{"formula": "dolomite calcium magnesium carbonate", "sg": "R-3, No. 148", "case": "temperature: 300, mass of: Ca, mass: 87.6", "xc": "Boltzmann equation in r2SCAN, with Ca's mass set to 87.6", "κl,avg (300 K, BTE, r2SCAN, mass of one element modified) [W/(m K)]": 5.78, "maximum directional κL at 300 K from the r2SCAN phonon Boltzmann transport equation with one element's mass modified [W/(m K)]": 6.17, "lowest directional κL at 300 K (r2SCAN, phonon BTE, mass of one element altered) [W/(m K)]": 4.99, "κL,max/κL,min at 300 K (r²SCAN, BTE, mass of one element modified)": 1.24, "κ_lat (avg., isotopically pure, 300 K, r2SCAN-BTE, mass of one element modified) [W/(m K)]": 5.83, "average phonon linewidth-to-frequency ratio at 300 K from the r2SCAN Boltzmann transport equation with the mass of one element modified [%]": 2.01}
{"formula": "HgMgSi₂As₄", "sg": "I-4, No. 82", "case": "temperature: 300, grain: 50, mass of: Hg, mass: 24.3", "xc": "Boltzmann equation in r2SCAN, with Hg's mass set to 24.3", "κl,avg (300 K, BTE, r2SCAN, mass of one element modified) [W/(m K)]": 9.21, "maximum directional κL at 300 K from the r2SCAN phonon Boltzmann transport equation with one element's mass modified [W/(m K)]": 9.75, "lowest directional κL at 300 K (r2SCAN, phonon BTE, mass of one element altered) [W/(m K)]": 8.11, "κL,max/κL,min at 300 K (r²SCAN, BTE, mass of one element modified)": 1.20, "κ_lat (avg., isotopically pure, 300 K, r2SCAN-BTE, mass of one element modified) [W/(m K)]": 9.26, "average phonon linewidth-to-frequency ratio at 300 K from the r2SCAN Boltzmann transport equation with the mass of one element modified [%]": 0.98}
{"formula": "HgCd4Te5", "sg": "I-4", "case": "temperature: 300, mass of: Hg, mass: 112.4", "xc": "Boltzmann equation in r2SCAN+rVV10, with Hg's mass set to 112.4", "κl,avg (300 K, BTE, r2SCAN, mass of one element modified) [W/(m K)]": 2.27, "maximum directional κL at 300 K from the r2SCAN phonon Boltzmann transport equation with one element's mass modified [W/(m K)]": 2.36, "lowest directional κL at 300 K (r2SCAN, phonon BTE, mass of one element altered) [W/(m K)]": 2.08, "κL,max/κL,min at 300 K (r²SCAN, BTE, mass of one element modified)": 1.14, "κ_lat (avg., isotopically pure, 300 K, r2SCAN-BTE, mass of one element modified) [W/(m K)]": 2.28, "average phonon linewidth-to-frequency ratio at 300 K from the r2SCAN Boltzmann transport equation with the mass of one element modified [%]": 3.86}
{"formula": "chalcopyrite silver aluminum selenide", "case": "temperature: 300, grain: 20, mass of: Se, mass: 127.6", "xc": "Boltzmann equation in r2SCAN+rVV10, with Se's mass set to 127.6", "κl,avg (300 K, BTE, r2SCAN, mass of one element modified) [W/(m K)]": 0.72, "maximum directional κL at 300 K from the r2SCAN phonon Boltzmann transport equation with one element's mass modified [W/(m K)]": 0.78, "lowest directional κL at 300 K (r2SCAN, phonon BTE, mass of one element altered) [W/(m K)]": 0.60, "κL,max/κL,min at 300 K (r²SCAN, BTE, mass of one element modified)": 1.31, "κ_lat (avg., isotopically pure, 300 K, r2SCAN-BTE, mass of one element modified) [W/(m K)]": 0.72, "average phonon linewidth-to-frequency ratio at 300 K from the r2SCAN Boltzmann transport equation with the mass of one element modified [%]": 5.03}
{"formula": "BeZnSi2P4", "sg": "I-4", "case": "temperature: 300, grain: 20, mass of: Zn, mass: 28.1", "xc": "Boltzmann equation in r2SCAN, with Zn's mass set to 28.1", "κl,avg (300 K, BTE, r2SCAN, mass of one element modified) [W/(m K)]": 66.34, "maximum directional κL at 300 K from the r2SCAN phonon Boltzmann transport equation with one element's mass modified [W/(m K)]": 67.02, "lowest directional κL at 300 K (r2SCAN, phonon BTE, mass of one element altered) [W/(m K)]": 66.00, "κL,max/κL,min at 300 K (r²SCAN, BTE, mass of one element modified)": 1.02, "κ_lat (avg., isotopically pure, 300 K, r2SCAN-BTE, mass of one element modified) [W/(m K)]": 68.58, "average phonon linewidth-to-frequency ratio at 300 K from the r2SCAN Boltzmann transport equation with the mass of one element modified [%]": 0.34}
{"formula": "FeGd₃O₆", "sg": "Cmc2₁, No. 36", "case": "temperature: 300, mass of: Gd, mass: 89.0", "xc": "Boltzmann equation in r2SCAN, with Gd's mass set to 89", "remark": "without scattering by spins", "κl,avg (300 K, BTE, r2SCAN, mass of one element modified) [W/(m K)]": 4.92, "maximum directional κL at 300 K from the r2SCAN phonon Boltzmann transport equation with one element's mass modified [W/(m K)]": 6.27, "lowest directional κL at 300 K (r2SCAN, phonon BTE, mass of one element altered) [W/(m K)]": 3.81, "κL,max/κL,min at 300 K (r²SCAN, BTE, mass of one element modified)": 1.64, "κ_lat (avg., isotopically pure, 300 K, r2SCAN-BTE, mass of one element modified) [W/(m K)]": 4.93, "r2SCAN phonon thermal conductivity in the a direction at 300 K from Boltzmann transport theory with one element's mass artificially altered [W/(m K)]": 4.68}
{"formula": "barium dititanate", "sg": "C2, No. 5", "case": "temperature: 300, mass of: Ba, mass: 226.0", "xc": "Boltzmann equation in r2SCAN, with Ba's mass set to 226", "κl,avg (300 K, BTE, r2SCAN, mass of one element modified) [W/(m K)]": 2.63, "maximum directional κL at 300 K from the r2SCAN phonon Boltzmann transport equation with one element's mass modified [W/(m K)]": 3.03, "lowest directional κL at 300 K (r2SCAN, phonon BTE, mass of one element altered) [W/(m K)]": 2.21, "κL,max/κL,min at 300 K (r²SCAN, BTE, mass of one element modified)": 1.37, "κ_lat (avg., isotopically pure, 300 K, r2SCAN-BTE, mass of one element modified) [W/(m K)]": 2.63, "average phonon linewidth-to-frequency ratio at 300 K from the r2SCAN Boltzmann transport equation with the mass of one element modified [%]": 3.72}
{"formula": "SnMgAsP", "sg": "I2₁2₁2₁, No. 24", "case": "temperature: 300, mass of: As, mass: 31.0", "xc": "Boltzmann equation in r2SCAN, with As's mass set to 31", "κl,avg (300 K, BTE, r2SCAN, mass of one element modified) [W/(m K)]": 16.42, "maximum directional κL at 300 K from the r2SCAN phonon Boltzmann transport equation with one element's mass modified [W/(m K)]": 17.76, "lowest directional κL at 300 K (r2SCAN, phonon BTE, mass of one element altered) [W/(m K)]": 15.34, "κL,max/κL,min at 300 K (r²SCAN, BTE, mass of one element modified)": 1.16, "κ_lat (avg., isotopically pure, 300 K, r2SCAN-BTE, mass of one element modified) [W/(m K)]": 17.28, "average phonon linewidth-to-frequency ratio at 300 K from the r2SCAN Boltzmann transport equation with the mass of one element modified [%]": 0.82}
{"formula": "Lu₂BaO₄", "sg": "Pnma, No. 62", "case": "temperature: 300, mass of: Lu, mass: 88.9", "xc": "Boltzmann equation in r2SCAN, with Lu's mass set to 88.9", "κl,avg (300 K, BTE, r2SCAN, mass of one element modified) [W/(m K)]": 6.29, "maximum directional κL at 300 K from the r2SCAN phonon Boltzmann transport equation with one element's mass modified [W/(m K)]": 10.14, "lowest directional κL at 300 K (r2SCAN, phonon BTE, mass of one element altered) [W/(m K)]": 4.05, "κL,max/κL,min at 300 K (r²SCAN, BTE, mass of one element modified)": 2.50, "κ_lat (avg., isotopically pure, 300 K, r2SCAN-BTE, mass of one element modified) [W/(m K)]": 6.31, "average phonon linewidth-to-frequency ratio at 300 K from the r2SCAN Boltzmann transport equation with the mass of one element modified [%]": 2.09}
{"formula": "CaTi(BO3)2", "sg": "R-3", "case": "temperature: 300, mass of: Ca, mass: 137.3", "xc": "Boltzmann equation in r2SCAN, with Ca's mass set to 137.3", "κl,avg (300 K, BTE, r2SCAN, mass of one element modified) [W/(m K)]": 6.86, "maximum directional κL at 300 K from the r2SCAN phonon Boltzmann transport equation with one element's mass modified [W/(m K)]": 7.78, "lowest directional κL at 300 K (r2SCAN, phonon BTE, mass of one element altered) [W/(m K)]": 5.03, "κL,max/κL,min at 300 K (r²SCAN, BTE, mass of one element modified)": 1.55, "κ_lat (avg., isotopically pure, 300 K, r2SCAN-BTE, mass of one element modified) [W/(m K)]": 7.00, "average phonon linewidth-to-frequency ratio at 300 K from the r2SCAN Boltzmann transport equation with the mass of one element modified [%]": 1.68}
{"formula": "ZnMg₂S₃", "sg": "Cc, No. 9", "case": "temperature: 300, mass of: S, mass: 79.0", "xc": "Boltzmann equation in r2SCAN, with S's mass set to 79", "κl,avg (300 K, BTE, r2SCAN, mass of one element modified) [W/(m K)]": 16.94, "maximum directional κL at 300 K from the r2SCAN phonon Boltzmann transport equation with one element's mass modified [W/(m K)]": 17.93, "lowest directional κL at 300 K (r2SCAN, phonon BTE, mass of one element altered) [W/(m K)]": 15.96, "κL,max/κL,min at 300 K (r²SCAN, BTE, mass of one element modified)": 1.12, "κ_lat (avg., isotopically pure, 300 K, r2SCAN-BTE, mass of one element modified) [W/(m K)]": 17.55, "average phonon linewidth-to-frequency ratio at 300 K from the r2SCAN Boltzmann transport equation with the mass of one element modified [%]": 0.70}
{"formula": "Ca2SnO4", "sg": "Pbam", "case": "temperature: 300, grain: 20, mass of: Sn, mass: 195.1", "xc": "Boltzmann equation in r2SCAN, with Sn's mass set to 195.1", "κl,avg (300 K, BTE, r2SCAN, mass of one element modified) [W/(m K)]": 10.89, "maximum directional κL at 300 K from the r2SCAN phonon Boltzmann transport equation with one element's mass modified [W/(m K)]": 16.86, "lowest directional κL at 300 K (r2SCAN, phonon BTE, mass of one element altered) [W/(m K)]": 7.79, "κL,max/κL,min at 300 K (r²SCAN, BTE, mass of one element modified)": 2.16, "κ_lat (avg., isotopically pure, 300 K, r2SCAN-BTE, mass of one element modified) [W/(m K)]": 11.15, "average phonon linewidth-to-frequency ratio at 300 K from the r2SCAN Boltzmann transport equation with the mass of one element modified [%]": 1.45}
{"formula": "monazite-type CaSeO4", "sg": "P21/c", "case": "temperature: 300, mass of: Ca, mass: 138.9", "xc": "Boltzmann equation in r2SCAN, with Ca's mass set to 138.9", "κl,avg (300 K, BTE, r2SCAN, mass of one element modified) [W/(m K)]": 1.33, "maximum directional κL at 300 K from the r2SCAN phonon Boltzmann transport equation with one element's mass modified [W/(m K)]": 1.41, "lowest directional κL at 300 K (r2SCAN, phonon BTE, mass of one element altered) [W/(m K)]": 1.27, "κL,max/κL,min at 300 K (r²SCAN, BTE, mass of one element modified)": 1.11, "κ_lat (avg., isotopically pure, 300 K, r2SCAN-BTE, mass of one element modified) [W/(m K)]": 1.34, "average phonon linewidth-to-frequency ratio at 300 K from the r2SCAN Boltzmann transport equation with the mass of one element modified [%]": 3.68}
{"formula": "ZrLu₂O₅", "sg": "Cmcm, No. 63", "case": "temperature: 300, mass of: Lu, mass: 57.8", "xc": "Boltzmann equation in r2SCAN, with Lu's mass set to 57.8", "κl,avg (300 K, BTE, r2SCAN, mass of one element modified) [W/(m K)]": 13.02, "maximum directional κL at 300 K from the r2SCAN phonon Boltzmann transport equation with one element's mass modified [W/(m K)]": 15.30, "lowest directional κL at 300 K (r2SCAN, phonon BTE, mass of one element altered) [W/(m K)]": 10.07, "κL,max/κL,min at 300 K (r²SCAN, BTE, mass of one element modified)": 1.52, "κ_lat (avg., isotopically pure, 300 K, r2SCAN-BTE, mass of one element modified) [W/(m K)]": 13.08, "average phonon linewidth-to-frequency ratio at 300 K from the r2SCAN Boltzmann transport equation with the mass of one element modified [%]": 1.65}
{"formula": "Nb₃N₂", "sg": "R-3c, No. 167", "case": "temperature: 300, mass of: N, mass: 42.0", "xc": "Boltzmann equation in r2SCAN, with N's mass set to 42", "remark": "without scattering by electrons; metallic, and in good metals electrons carry most of the heat; the lattice part leaves out scattering by electrons, so may be too high", "κl,avg (300 K, BTE, r2SCAN, mass of one element modified) [W/(m K)]": 29.93, "maximum directional κL at 300 K from the r2SCAN phonon Boltzmann transport equation with one element's mass modified [W/(m K)]": 30.24, "lowest directional κL at 300 K (r2SCAN, phonon BTE, mass of one element altered) [W/(m K)]": 29.77, "κL,max/κL,min at 300 K (r²SCAN, BTE, mass of one element modified)": 1.02, "κ_lat (avg., isotopically pure, 300 K, r2SCAN-BTE, mass of one element modified) [W/(m K)]": 29.95, "r2SCAN phonon thermal conductivity in the a direction at 300 K from Boltzmann transport theory with one element's mass artificially altered [W/(m K)]": 29.77}
{"formula": "Ge₃AsP₂", "sg": "C2/m, No. 12", "case": "temperature: 300, mass of: P, mass: 74.9", "xc": "Boltzmann equation in r2SCAN+rVV10, with P's mass set to 74.9", "κl,avg (300 K, BTE, r2SCAN, mass of one element modified) [W/(m K)]": 16.94, "maximum directional κL at 300 K from the r2SCAN phonon Boltzmann transport equation with one element's mass modified [W/(m K)]": 34.99, "lowest directional κL at 300 K (r2SCAN, phonon BTE, mass of one element altered) [W/(m K)]": 2.09, "κL,max/κL,min at 300 K (r²SCAN, BTE, mass of one element modified)": 16.72, "κ_lat (avg., isotopically pure, 300 K, r2SCAN-BTE, mass of one element modified) [W/(m K)]": 17.95, "average phonon linewidth-to-frequency ratio at 300 K from the r2SCAN Boltzmann transport equation with the mass of one element modified [%]": 0.43}
{"formula": "Sm2Sn2O7", "sg": "Fd-3m", "case": "temperature: 300, mass of: Sn, mass: 195.1", "xc": "Boltzmann equation in r2SCAN, with Sn's mass set to 195.1", "κl,avg (300 K, BTE, r2SCAN, mass of one element modified) [W/(m K)]": 5.71, "maximum directional κL at 300 K from the r2SCAN phonon Boltzmann transport equation with one element's mass modified [W/(m K)]": 5.71, "lowest directional κL at 300 K (r2SCAN, phonon BTE, mass of one element altered) [W/(m K)]": 5.71, "κL,max/κL,min at 300 K (r²SCAN, BTE, mass of one element modified)": 1.00, "κ_lat (avg., isotopically pure, 300 K, r2SCAN-BTE, mass of one element modified) [W/(m K)]": 5.77, "average phonon linewidth-to-frequency ratio at 300 K from the r2SCAN Boltzmann transport equation with the mass of one element modified [%]": 2.99}
{"formula": "SnK₂CsTe₃", "sg": "P2₁/c, No. 14", "case": "temperature: 300, mass of: Cs, mass: 39.1", "xc": "Boltzmann equation in r2SCAN+rVV10, with Cs's mass set to 39.1", "κl,avg (300 K, BTE, r2SCAN, mass of one element modified) [W/(m K)]": 0.24, "maximum directional κL at 300 K from the r2SCAN phonon Boltzmann transport equation with one element's mass modified [W/(m K)]": 0.28, "lowest directional κL at 300 K (r2SCAN, phonon BTE, mass of one element altered) [W/(m K)]": 0.22, "κL,max/κL,min at 300 K (r²SCAN, BTE, mass of one element modified)": 1.27, "κ_lat (avg., isotopically pure, 300 K, r2SCAN-BTE, mass of one element modified) [W/(m K)]": 0.25, "average phonon linewidth-to-frequency ratio at 300 K from the r2SCAN Boltzmann transport equation with the mass of one element modified [%]": 7.50}
{"formula": "Lu₄Sr₃O₉", "sg": "R3, No. 146", "case": "temperature: 300, mass of: Sr, mass: 137.3", "xc": "Boltzmann equation in r2SCAN, with Sr's mass set to 137.3", "κl,avg (300 K, BTE, r2SCAN, mass of one element modified) [W/(m K)]": 3.42, "maximum directional κL at 300 K from the r2SCAN phonon Boltzmann transport equation with one element's mass modified [W/(m K)]": 3.47, "lowest directional κL at 300 K (r2SCAN, phonon BTE, mass of one element altered) [W/(m K)]": 3.33, "κL,max/κL,min at 300 K (r²SCAN, BTE, mass of one element modified)": 1.04, "κ_lat (avg., isotopically pure, 300 K, r2SCAN-BTE, mass of one element modified) [W/(m K)]": 3.43, "average phonon linewidth-to-frequency ratio at 300 K from the r2SCAN Boltzmann transport equation with the mass of one element modified [%]": 3.24}
{"formula": "strontium yttrium oxide", "sg": "Cmcm, No. 63", "case": "temperature: 300, mass of: Y, mass: 300.0", "xc": "Boltzmann equation in r2SCAN, with Y's mass set to 300", "κl,avg (300 K, BTE, r2SCAN, mass of one element modified) [W/(m K)]": 6.42, "maximum directional κL at 300 K from the r2SCAN phonon Boltzmann transport equation with one element's mass modified [W/(m K)]": 9.58, "lowest directional κL at 300 K (r2SCAN, phonon BTE, mass of one element altered) [W/(m K)]": 4.51, "κL,max/κL,min at 300 K (r²SCAN, BTE, mass of one element modified)": 2.12, "κ_lat (avg., isotopically pure, 300 K, r2SCAN-BTE, mass of one element modified) [W/(m K)]": 6.43, "average phonon linewidth-to-frequency ratio at 300 K from the r2SCAN Boltzmann transport equation with the mass of one element modified [%]": 2.07}
{"formula": "Ga₄HgSb₄Te", "sg": "R3m, No. 160", "case": "temperature: 300, grain: 20, mass of: Hg, mass: 69.7", "xc": "Boltzmann equation in r2SCAN, with Hg's mass set to 69.7", "κl,avg (300 K, BTE, r2SCAN, mass of one element modified) [W/(m K)]": 4.53, "maximum directional κL at 300 K from the r2SCAN phonon Boltzmann transport equation with one element's mass modified [W/(m K)]": 5.62, "lowest directional κL at 300 K (r2SCAN, phonon BTE, mass of one element altered) [W/(m K)]": 2.36, "κL,max/κL,min at 300 K (r²SCAN, BTE, mass of one element modified)": 2.37, "κ_lat (avg., isotopically pure, 300 K, r2SCAN-BTE, mass of one element modified) [W/(m K)]": 4.59, "average phonon linewidth-to-frequency ratio at 300 K from the r2SCAN Boltzmann transport equation with the mass of one element modified [%]": 1.78}
{"formula": "ZnHgSeS", "sg": "R3m, No. 160", "case": "temperature: 300, mass of: Hg, mass: 112.4", "xc": "Boltzmann equation in r2SCAN, with Hg's mass set to 112.4", "κl,avg (300 K, BTE, r2SCAN, mass of one element modified) [W/(m K)]": 2.27, "maximum directional κL at 300 K from the r2SCAN phonon Boltzmann transport equation with one element's mass modified [W/(m K)]": 2.49, "lowest directional κL at 300 K (r2SCAN, phonon BTE, mass of one element altered) [W/(m K)]": 1.84, "κL,max/κL,min at 300 K (r²SCAN, BTE, mass of one element modified)": 1.36, "κ_lat (avg., isotopically pure, 300 K, r2SCAN-BTE, mass of one element modified) [W/(m K)]": 2.30, "average phonon linewidth-to-frequency ratio at 300 K from the r2SCAN Boltzmann transport equation with the mass of one element modified [%]": 4.59}
{"formula": "WHgN₂", "sg": "P6₃/mmc, No. 194", "case": "temperature: 300, grain: 50, mass of: Hg, mass: 112.4", "xc": "Boltzmann equation in r2SCAN, with Hg's mass set to 112.4", "remark": "without scattering by electrons; metallic, and in good metals electrons carry most of the heat; the lattice part leaves out scattering by electrons, so may be too high", "κl,avg (300 K, BTE, r2SCAN, mass of one element modified) [W/(m K)]": 70.08, "maximum directional κL at 300 K from the r2SCAN phonon Boltzmann transport equation with one element's mass modified [W/(m K)]": 84.39, "lowest directional κL at 300 K (r2SCAN, phonon BTE, mass of one element altered) [W/(m K)]": 41.47, "κL,max/κL,min at 300 K (r²SCAN, BTE, mass of one element modified)": 2.04, "κ_lat (avg., isotopically pure, 300 K, r2SCAN-BTE, mass of one element modified) [W/(m K)]": 76.81, "r2SCAN phonon thermal conductivity in the a direction at 300 K from Boltzmann transport theory with one element's mass artificially altered [W/(m K)]": 84.39}
{"formula": "B4 magnesium selenide", "case": "temperature: 300, mass of: Se, mass: 32.0", "xc": "Boltzmann equation in r2SCAN, with Se's mass set to 32", "κl,avg (300 K, BTE, r2SCAN, mass of one element modified) [W/(m K)]": 29.18, "maximum directional κL at 300 K from the r2SCAN phonon Boltzmann transport equation with one element's mass modified [W/(m K)]": 29.90, "lowest directional κL at 300 K (r2SCAN, phonon BTE, mass of one element altered) [W/(m K)]": 28.82, "κL,max/κL,min at 300 K (r²SCAN, BTE, mass of one element modified)": 1.04, "κ_lat (avg., isotopically pure, 300 K, r2SCAN-BTE, mass of one element modified) [W/(m K)]": 31.11, "average phonon linewidth-to-frequency ratio at 300 K from the r2SCAN Boltzmann transport equation with the mass of one element modified [%]": 0.76}